Simulation summary

Ni27ZnSi26 (Pm-3m)
functional: r2SCAN meta-GGA
G-modulus: 30 GPa
Young's modulus E: 87 GPa

Pr7Ni8AlBi8 (F-43m)
functional: r2SCAN meta-GGA
G-modulus: 38 GPa
Young's modulus E: 98 GPa

Lu2MgS4 (Fd-3m)
functional: r2SCAN+rVV10
G-modulus: 28 GPa
Young's modulus E: 75 GPa

Ba2MgO3 (No. 15)
functional: r2SCAN meta-GGA
G-modulus: 36 GPa
Young's modulus E: 94 GPa

Hf2MoIr (Fm-3m)
functional: r2SCAN meta-GGA
G-modulus: 88 GPa
Young's modulus E: 231 GPa

alpha-quartz GeO2 (P3121)
functional: r2SCAN meta-GGA
G-modulus: 27 GPa
Young's modulus E: 67 GPa
expt.: GeO2 (amorphous): Young's modulus = 43.1 GPa; GeO2 (amorphous, vitreous): shear modulus = 18.9 GPa (77 K)

Zr5Al2C3 (No. 166)
functional: r2SCAN meta-GGA
G-modulus: 107 GPa
Young's modulus E: 256 GPa

CaPr2Te4 (No. 10)
functional: r2SCAN+rVV10
G-modulus: 22 GPa
Young's modulus E: 55 GPa

Sc2NbNi9 (No. 123)
functional: r2SCAN meta-GGA
G-modulus: 89 GPa
Young's modulus E: 230 GPa

ZnSnBiAs (No. 9)
functional: r2SCAN+rVV10
G-modulus: 26 GPa
Young's modulus E: 68 GPa

Li2NiOF2 (No. 139)
functional: r2SCAN+rVV10
G-modulus: 74 GPa
Young's modulus E: 185 GPa

Y2SbS (Pnma)
functional: r2SCAN meta-GGA
G-modulus: 46 GPa
Young's modulus E: 115 GPa

Ti4Ge3Si (No. 11)
functional: r2SCAN meta-GGA
G-modulus: 85 GPa
Young's modulus E: 212 GPa

YMg2 Laves phase
functional: r2SCAN meta-GGA
G-modulus: 27 GPa
Young's modulus E: 67 GPa

Ca2MgCu2 (No. 127)
functional: r2SCAN+rVV10
G-modulus: 21 GPa
Young's modulus E: 54 GPa

Ca3MoO6 (R3)
functional: r2SCAN+rVV10
G-modulus: 56 GPa
Young's modulus E: 144 GPa

Sr10MnRu4O20 (No. 87)
functional: r2SCAN meta-GGA
G-modulus: 68 GPa
Young's modulus E: 175 GPa

Nb4B3C2 (No. 63)
functional: r2SCAN meta-GGA
G-modulus: 208 GPa
Young's modulus E: 505 GPa

Mo4Cr3 (No. 139)
functional: r2SCAN meta-GGA
G-modulus: 114 GPa
Young's modulus E: 283 GPa

Cs8K8Pb15TcCl48 (No. 1)
functional: r2SCAN+rVV10
G-modulus: 8 GPa
Young's modulus E: 22 GPa

SiTeS (No. 14)
functional: r2SCAN meta-GGA
G-modulus: 5 GPa
Young's modulus E: 12 GPa

Cs8Cd8MnIn7F48 (P-1)
functional: r2SCAN meta-GGA
G-modulus: 16 GPa
Young's modulus E: 42 GPa

MgHf2N3 (No. 62)
functional: r2SCAN meta-GGA
G-modulus: 183 GPa
Young's modulus E: 440 GPa

DyMn2SiC (No. 63)
functional: r2SCAN meta-GGA
G-modulus: 88 GPa
Young's modulus E: 213 GPa